DFT results

Within PBE, the (11-20) surface of MgZn2O3 [P3m1] (4.9 Å film) is found to have an E_vac − E_VBM of 5.66 eV.